compound; case; functional; remark; summed spin population Σρ(Bi) [electrons]; summed spin population Σρ(Ge) [electrons]; summed spin population Σρ(P) [electrons]
diamond-cubic Ge; substitutional bismuth atom adjacent to a substitutional phosphorus atom, at the experimental lattice constants, +1 charge state, spin-1/2, near-Cs symmetry; HSE06; this charge is never the stable one; 0.13; 0.64; 0.24